Computed values

Calculations on an In atom (neighbours O at 2.02, 2.06, 2.07 and 2.11 Å; nearest metal Ga at 3.13 Å; 2.48 Å from the defect) at an O vacancy (charge +2; the missing O was bonded to 1 In and 2 Ga; nearest metals In at 2.5 Å, Ga at 2.6 Å, Ga at 2.8 Å, Zn at 3.3 Å and Zn at 3.3 Å) in low-density amorphous InGaZnO$_4$ (4.75 g/cm³) with LAK on r2SCAN geometries (remark: such values missed their lab check, which had only other elements; a learned potential made the glass) yield a quadrupole coupling constant C_Q of ¹¹⁵In of 334 MHz and an asymmetry parameter η of the electric field gradient tensor of 0.57.